Eu2Ru2O7 (Fd-3m) by r2SCAN (remark: the magnetic order is undecided) → total magnetic moment per atom 1.11 Bohr magnetons per atom
La5BiTe4 (I4/mmm) by r2SCAN+rVV10 → total magnetic moment per atom 0.00 Bohr magnetons per atom
YCoNi4 (Cmmm) by r2SCAN → total magnetic moment per atom 0.55 Bohr magnetons per atom
Y3CuGe2 (Pnma) by r2SCAN+rVV10 → total magnetic moment per atom 0.00 Bohr magnetons per atom